formula, space group, functional, remark, result
GdCu8Mg3AlSi3Te4Se12, Pm, r2SCAN, the magnetic order is undecided, site magnetic moment (max.) 6.98 μ_B; saturation magnetization 0.11 T; energetic preference for ferromagnetism over the lowest-lying alternative ordering -1 meV per magnetic atom
Rb2CuTaSe4, Fddd, r²SCAN+rVV10, -, magnetization M 0.00 μ_B/atom
CaZr(PO4)2, Pnma, r2SCAN, -, bulk modulus 78 GPa
Ba4O(O2)3, I4/mmm, r2SCAN, -, magnetization M 0.00 μ_B/atom